Calculated properties

MgZn₃Se₄ (P4̄3m), C_Mg center, alloy with ordered site occupancies by DFT (r2SCAN) (remark: the spin is unsure) => unpaired electrons (charge +2) 0.0, unpaired electrons (charge +1) 1, unpaired electrons (charge 0) 0.0, unpaired electrons (charge -1) 1, local moment on the C atom (charge +1, in its PAW sphere) 0.43 μB, local moment on the C atom (charge -1, in its PAW sphere) 0.11 μB
quartz-type GeO₂, Al_Ge–F_O center, charge +1, spin 1/2, about C1 symmetry, nucleus: Ge with 4 O at 1.72 to 1.84 Å, 1.84 Å from the atom with the most spin by DD-PBE0 on HSE06 geometries (remark: HSE06, which gave the structure, may spread the hole too far) => quadrupole coupling eQVzz/h of ⁷³Ge -57.7 MHz, net spin on the atom (in its Voronoi cell) -0.009 electrons
HF₂⁻-induced Ge–Ge cleavage of Ge(GeH₃)(OH)₂-GeH₃ in water (cluster model for Ge), no explicit water beyond the model, etchant concentration 1 mol·L⁻¹, associative mechanism by PBE0-D3(BJ)/SMD//B3LYP-D4 (remark: this method missed its lab check; the change with temperature is unreliable; with so few waters the barrier may be far off; ωB97M-V's barriers for Ge and SiGe are far above those from measured etch rates) => log10 of the Eyring rate per bond in s⁻¹ (80 °C, 1 mol/L of etchant) -3.4
amorphous indium zinc oxide with an atomic In:Zn ratio of 1:1, O atom (neighbours Zn at 1.96 Å (which has 4 O), In at 2.11 Å (5 O), In at 2.17 Å (4 O), In at 2.37 Å (6 O); 2.52 Å from the defect) at an O vacancy (charge +2; the missing O was bonded to 4 In; nearest metals In at 2.2 Å, In at 2.3 Å, In at 2.4 Å, In at 2.8 Å and Zn at 3.2 Å), broadening = 1 eV, energy calibrated to expt. ZnO peak by r²SCAN with half a core hole (remark: such values missed their lab check; a learned potential made the glass) => onset of the O K-edge absorption (where the cross-section reaches 0.25 Mb) 531.33 eV, centroid of the O K-edge absorption (over 528 to 548 eV) 537.97 eV, peak energy of the O K-edge absorption (1st of 3 peaks) 533.7 eV, peak energy of the O K-edge absorption (2nd of 3 peaks) 536.4 eV, peak energy of the O K-edge absorption (3rd of 3 peaks) 540.2 eV
indium-doped HfO₂ in the polar Pca2_1 phase, In on 6.25% of cation sites with compensating V_O on 1.56% of O sites, ε_xx = ε_yy = +2% referred to the polar phase's (001) plane, this phase's own lowest-energy orientation, one SQS realization, Hf₃₀In₂O₆₃ by r²SCAN+rVV10 (remark: not checked against measurements) => shortest edge of the pseudocubic cell 4.970 Å, middle edge of the pseudocubic cell 5.129 Å, longest edge of the pseudocubic cell 5.337 Å
gas-phase abstraction by OH from Cu(dmap)2, giving Cu(CH₃N(CH₃)CHCH(CH₃)O)(dmap) and H₂O, dmap: 1-dimethylamino-2-propoxide by ωB97X-D3(BJ) (remark: spin-contaminated) => activation entropy at 298 K and 1 bar (from separated reactants, singlet path) -158.0 J/(mol K), zero-point contribution to the activation enthalpy (from separated reactants, singlet path) -2.7 kJ/mol
amorphous ZrO₂ film on amorphous Al₂O₃, Zr atom (bonded to 4 O at 1.96 to 2.12 Å; 2.0 Å from the defect's centre; 0.7 Å into the amorphous ZrO2 from the interface) at an O vacancy (charge 0; 1.1 Å into the amorphous Al2O3 from the interface) in a stack by HSE06 ΔSCF (remark: atoms' shifts narrowly missed their lab check; one small model of the interface) => core-level Zr 3d binding-energy shift (relative to the mean line inside the amorphous ZrO2 without the defect) -0.93 eV
an extra Cl atom in amorphous Ti42Si8N50, mean over cells, most stable site half filled in equilibrium with ideal Cl2 gas by DFT (r2SCAN) (remark: not checked against measurements; a most stable site has a host atom moved to another place, and a lower one may have been missed; the glass itself settled at a site, which makes this unsure; a site's energy may be too low, if the glass itself settled; a learned potential made the glass) => log10 of the gas pressure in bar (25 °C) -59.1, log10 of the gas pressure in bar (100 °C) -45.4, log10 of the gas pressure in bar (400 °C) -21.2
ZrB₂ (P6/mmm), vacancy-mediated Cr diffusion, occupying the Zr lattice site, associated with a missing Zr atom by DFT (r2SCAN) (remark: this method missed its lab check; may not be converged with the cell's size) => activation energy of diffusion at a fixed vacancy concentration 5.00 eV
amorphous indium gallium zinc oxide with an atomic ratio of In:Ga:Zn = 3:1:1, O atom (neighbours Ga at 1.84 Å (which has 4 O), Ga at 1.86 Å (4 O), In at 2.13 Å (5 O); 2.41 Å from the defect) at an O vacancy (charge +2; the missing O was bonded to 2 In and 1 Ga; nearest metals Ga at 2.1 Å, In at 2.2 Å, In at 2.3 Å, In at 3.1 Å and Zn at 3.4 Å), broadening = 1 eV, energy calibrated to expt. ZnO peak by r²SCAN with half a core hole (remark: not checked against measurements; a learned potential made the glass) => peak cross-section of the O K-edge absorption (the only peak) 1.24 Mb
amorphous gallium zinc oxide with an atomic Ga:Zn ratio of 1:1, O atom (neighbours Ga at 1.85 Å (which has 5 O), Ga at 1.97 Å (5 O), Zn at 2.00 Å (5 O)), quenched structure 5, no defects by DFT (r2SCAN) (remark: not checked against measurements; a learned potential made the glass) => initial-state O 1s binding-energy shift (relative to its element's mean in the defect-free film) -0.63 eV
ZrSiO4 (I41/amd), vacancy of O next to a vacancy of Zr, charge 0 by DFT (r2SCAN) (remark: such values missed their lab check) => initial-state O 1s binding-energy shift from the perfect crystal (one atom 2.3 Å from the defect's centre) -0.57 eV, initial-state O 1s binding-energy shift from the perfect crystal (one atom 2.4 Å from the defect's centre) 2.01 eV, initial-state O 1s binding-energy shift from the perfect crystal (one atom 2.5 Å from the defect's centre, the 3rd highest in value of 3 sorts there) -1.42 eV, initial-state O 1s binding-energy shift from the perfect crystal (one atom 2.5 Å from the defect's centre, the 2nd highest in value of 3 sorts there) -1.23 eV, initial-state O 1s binding-energy shift from the perfect crystal (one atom 2.5 Å from the defect's centre, the highest in value of 3 sorts there) -0.79 eV, initial-state Si 2p binding-energy shift from the perfect crystal (one atom 2.9 Å from the defect's centre) -0.52 eV
iridium interstitial in amorphous Al₂SiO₅, q = 0, average of the lowest-energy sites of the cells by DFT (r2SCAN) (remark: a learned potential made the glass) => Bader charge of Ir -0.29 e, net spin moment 1 μB
Ge-Si bond oxidation in an aqueous medium with HO₂⁻ as the oxidant (SiGe represented by a GeF₃-SiH₃ cluster), extra explicit H2O: 3, etchant: 1 mol/L, path: alternative to lowest found, mechanism: multistep oxidation by PBE0-D3(BJ)/SMD//B3LYP-D4 (remark: this method missed its lab check; rough, as a constrained structure stands in for a saddle; ωB97M-V's barriers for Ge and SiGe are far above those from measured etch rates) => Gibbs energy barrier at 25 °C (largest rise from the reactants or any minimum reached first) 142.4 kJ/mol
Co (Fm3̄m), C–C interstitial–interstitial complex, 108-site supercell, C–C distance 2.68 Å, 2 shared host neighbors, each C coordinated by 6 Co by DFT (r2SCAN) => magnetic moment of C 0.14 μB
aq. reaction producing CH₃COOH + GeF(OH)(SiH₃)(OSiH₃) from CH₃C(O)OOH + GeF(OH)(SiH₃)₂, undissociated solutes at 1 mol L⁻¹ in pure water, no explicit solvent molecules by ωB97M-V/SMD//B3LYP-D4 (remark: checked against only a few measurements) => Gibbs energy of reaction at 25 °C -458.6 kJ/mol, electronic energy of reaction -462.8 kJ/mol
bare Cu(111) slab, C atom (bonded to 3 H and C; one of 4 alike) of intact adsorbed SiH2(NEt2)2, coverage = 0.67/nm2 by PBEsol ΔSCF on r²SCAN+rVV10 geometries (remark: its lab check passed, but had no case like this; the hole is probably overscreened in this small cell; a charge-transfer final state, so the main line may lie higher) => core-level C 1s binding energy (from the Fermi level, calibrated to one measured line) 285.35 eV
S replacing one Si atom near the interface of the SiO₂/Si(001) stack after H addition, 4.0 Å deep in Si, measured from interface 1 by hybrid DFT (HSE06) (remark: one site in one model; one charge is only metastable; this method missed its lab check) => transition level above valence band of Si (+1/0) 1.16 eV, transition level above valence band of Si (0/-1) 1.21 eV
Si vacancy close to the SiO₂/strained Si₀.₇₅Ge₀.₂₅(110) interface (in-plane lattice constant of Si), d = 8.7 Å from interface 1 into Si₀.₇₅Ge₀.₂₅, NN: 4 Si by hybrid DFT (HSE06) (remark: one site in one model; the defect moves or rebonds away from this site; a nearby site is lower; a lower state of another sort isn't counted; its rebonding leaves an atom further out short of a bond; not converged with the cell's size; this method missed its lab check) => transition level above valence band of Si0.75Ge0.25 (-2/-3) 0.90 eV, transition level below conduction band of Si0.75Ge0.25 (-2/-3) 0.00 eV, transition level above valence band of amorphous SiO2 (-2/-3) 4.73 eV, transition level below conduction band of amorphous SiO2 (-2/-3) 2.74 eV
Nb₃Al (Pm3̄n), substrate-free layer, 0.49 nm thick, parallel to the (111) plane, 7 atomic layers, Al-terminated on both sides, T = 300 K, transport along [12̄1] by PBEsol + non-self-consistent spin-orbit coupling on rescaled r²SCAN geometries (remark: not checked against measurements; very sensitive to the Fermi level) => ballistic conductance per width 2.72 G₀/nm, ballistic conductance per cross-sectional area 0.436 ×10¹⁵ S/m², ratio to the bulk's ballistic conductance per area 0.463, ratio to the bulk's conductivity (at the same constant relaxation time) 0.414
amorphous indium gallium zinc oxide with an atomic ratio of In:Ga:Zn = 2:1:3, O atom (bonded to 4 In and 1 Zn; to 3 In and 1 Zn without the defect; 3.55 Å from the defect) at an O vacancy (charge +2; the missing O was bonded to 2 In and 2 Zn; nearest metals In at 2.3 Å, In at 2.6 Å, Zn at 2.7 Å, Zn at 3.0 Å and Zn at 3.1 Å) by DFT (r2SCAN) (remark: not checked against measurements; a learned potential made the glass; without the cell's charged background, about 0.2 eV higher per unit of positive charge; with the core hole its sign may differ) => initial-state O 1s binding-energy shift (relative to its element's mean in the defect-free film) 0.22 eV, initial-state O 1s binding-energy shift (relative to the same atom without the defect) 0.28 eV
amorphous In-Ga oxide (In:Ga = 1:2), O atom (neighbours Ga at 1.80 Å (which has 4 O), In at 2.07 Å (4 O), Ga at 2.21 Å (4 O); 2.54 Å from the defect) at an O vacancy holding two H (charge 0; as two H on metals; the missing O was bonded to 2 In and 1 Ga; nearest metals Ga at 1.9 Å, Ga at 2.7 Å, In at 2.9 Å, Ga at 3.2 Å and In at 3.3 Å) by DFT (r2SCAN) (remark: not checked against measurements; a learned potential made the glass; with the core hole its sign may differ) => initial-state O 1s binding-energy shift (relative to its element's mean in the defect-free film) -0.80 eV, initial-state O 1s binding-energy shift (relative to the same atom without the defect) -0.99 eV
diamond cubic Si, Al_Si–Cᵢ center, total spin moment of 0 μB in the +1 charge state and 1 μB in the 0 charge state, with a metastable structure in the +1 charge state by DFT (r2SCAN) (remark: the same atoms are lower as another defect; one charge would lose its carrier to a band; such barriers missed their lab check, and real ones can be far lower) => classical capture barrier from the configuration-coordinate curves (hole capture at charge 0) 0.27 eV, Marcus capture barrier (hole capture at charge 0) 0.33 eV
gaseous CoCp(vtms), name: (cyclopentadienyl)(vinyltrimethylsilane)cobalt by B2GP-PLYP-D3(BJ)//ωB97X-D3(BJ) (remark: not checked against measurements; spin-contaminated) => vertical ionization energy 7.07 eV, vertical electron affinity 0.79 eV, adiabatic electron affinity 1.36 eV, anion vertical detachment energy 1.46 eV
rutile SnO₂ (P4₂/mnm), Hf interstitial migration, path: the lowest for long-range travel along one line, charge +4 by DFT (r2SCAN) (remark: not checked against measurements) => migration barrier 1.18 eV, migration volume (positive if pressure raises the barrier) 2.0 Å³, slope of the migration barrier with tensile biaxial strain in the (001) plane -148 meV/%, slope of the migration barrier with tensile strain under uniaxial stress along [100] -30 meV/%
tetragonal-phase (P4mm) BaTiO₃ (001) capacitor with a SrO-ended SrRuO₃(001) lower electrode and an Ir(001) upper electrode, shorted, 17-cation-plane film with TiO₂ terminations, cubic-perovskite SrRuO₃ and fcc Ir matched to the film in-plane lattice, sharp interfaces, single domain, P pointing toward the bottom interface by HSE06 band edges on the r²SCAN+rVV10 line-up (remark: this method missed its lab check; sensitive to spin; a band edge is near the Fermi level in r2SCAN+rVV10, so carriers may spill into the film) => electron barrier (interface that the polarization points away from) 0.83 eV, electron barrier (interface that the polarization points toward) 0.56 eV, hole barrier (interface that the polarization points away from) 2.50 eV, hole barrier (interface that the polarization points toward) 2.77 eV
amorphous Si₂N₂O surface with NH₂, OH and NH densities of 1.7, 3.4 and 3.4 nm⁻², respectively, surface N atom (bonded to 2 Si, and to C of the adsorbate; 2.7 Å below the adsorbate-free surface's top heavy atom) beside reacted CF2 (inserted into a surface Si-N bond), coverage = 0.85/nm2 by r²SCAN on r²SCAN+rVV10 geometries (remark: one small patch, and a learned potential made the glass; the surface is metastable, as it has a lower form; other products may be lower) => Bader charge of N (ground state) -1.93 e, Bader charge of N (with the core hole, counting its charge) -1.52 e
monolayer Ga₂Se₂Te in the α-In₂Se₃ structure with atomic sequence Se–Ga–Te–Ga–Se from bottom to top, in a form that is polar, but stacked as AbBaC, on the polar form's lattice by DFT (r2SCAN) (remark: not checked against measurements; rough, as the gap is nearly or fully closed; the gap closes away from the polar form, so it's sensitive to the k-mesh; the polar form is unstable) => energy relative to the polar form -1.96 meV per 5-atom cell
beta-Ga2O3 (C2/m), C on O's site next to a vacancy of O, on the O site with 3 Ga neighbours at a mean 1.91 Å and the O site with 4 Ga neighbours at a mean 2.01 Å, net spin 0 μB at charge 0 and 1 μB at charge -1 by DD-r²SCAN (remark: one charge is never the lowest (negative U); one vibration describes it poorly; the host also self-traps holes; such values missed their lab check) => emission width at 0 K (hole capture at charge -1) 0.46 eV
reaction RhHF₅* + H* → RhF₅* + H₂* on the Rh(111) surface by harmonic transition-state theory on RPBE//rev-vdW-DF2 (remark: the path's real top is probably higher; probably too high; only an estimate, as no saddle converged) => log10 of the forward rate constant in s⁻¹ (200 °C, per site at unit coverages) 13.0, log10 of the forward rate constant in s⁻¹ (300 °C, per site at unit coverages) 13.1, log10 of the forward rate constant in s⁻¹ (400 °C, per site at unit coverages) 13.1, log10 of the backward rate constant in s⁻¹ (300 °C, per site at unit coverages) 8.8
H_i in the interfacial region of Si₃N₄ on Si(001), d = 0.4 Å from interface 1 into a-Si₃N₄, bonding: 1 N (q = +1), 1 Si (q = -1) by HISS (remark: one site in one model; one charge is only metastable; its rebonding leaves an atom further out short of a bond; its depth differs with its charge; the same calculation in HSE06 missed its lab check) => transition level above valence band of Si (+1/0) 1.90 eV
the reaction Al(C2H5)(Cp)* → Al(Cp)* + C2H5* on Al-terminated NiAl(100) by harmonic transition-state theory on optB88-vdW//rev-vdW-DF2 (remark: the same calculation in rev-vdW-DF2 missed its lab check on barriers; an adsorbate's ring lies on the surface, and has nearly left its metal) => log10 of the forward rate constant in s⁻¹ (200 °C) 4.9, log10 of the forward rate constant in s⁻¹ (300 °C) 6.2, log10 of the forward rate constant in s⁻¹ (400 °C) 7.1, log10 of the backward rate constant in s⁻¹ (300 °C, per site at unit coverages) 3.1